MgCd2HgS4 [I-42m] (-0.5% biaxial strain parallel to (001)) was studied in GGA-PBEsol, where its volume per atom equals 24.2 Å^3/atom.